| compound | space group | case | method | remark | result |
|---|---|---|---|---|---|
| Bi2 Ca1 Mg2 O12 Si3 | I41/acd, no. 142 | - | HSE06 | - | calculated Eg 4.42 eV |
| Mg2 S1 Se1 | P-4m2, no. 115 | temperature: 300 | Boltzmann equation in PET-MAD, on a structure that the potential relaxed and DFT didn't | - | direction-averaged lattice thermal conductivity at 300 K from the phonon BTE with a machine-learning interatomic potential 21.51 W/(m K); largest principal value of the lattice thermal conductivity tensor at 300 K (machine learning interatomic potential, phonon BTE) 23.22 W/(m K); lowest directional lattice thermal conductivity at 300 K from the Boltzmann transport equation with a machine-learning interatomic potential 18.09 W/(m K); ratio of maximum to minimum directional lattice thermal conductivity at 300 K from the Boltzmann transport equation with a machine learning interatomic potential 1.28; average lattice thermal conductivity without isotope scattering at 300 K from the Boltzmann transport equation with a machine-learned interatomic potential 23.14 W/(m K); MLIP-predicted mean relative line width of the phonon modes at 300 K from the Peierls-Boltzmann equation 0.65 % |
| Sc3Al5O12 | Ia-3d | - | HSE06 | - | calculated smallest direct gap 5.90 eV; crystal density 3.87 g/cm^3; energy above the convex hull of competing phases 32 meV per atom |
| Al1 Be2 Cl8 Ge4 Li1 S8 | Cc, no. 9 | - | r2SCAN | - | shear modulus 7 GPa; Young's modulus of elasticity 17 GPa |
| HgZnSe2 | Pna21 | temperature: 900, bands: hse06, carriers: electrons, doping: 19 | strained cells' stresses (r²SCAN) | - | longitudinal elastic modulus (AMSET input) 84 GPa |
| Pb1 Se4 | P1, no. 1 | - | r²SCAN+rVV10 | - | calculated Eg 0.99 eV |
| Al3 Au1 Cs4 Fe3 H18(1 3 0) slab | P-1, no. 2 | spin polarisation off | r²SCAN+rVV10 | may be polar | specific surface energy 0.29 J/m² |
| Ag2 Ga1 In1 Te4(1 0 2) slab | I-4, no. 82 | - | r²SCAN+rVV10 | - | specific surface energy 0.43 J/m² |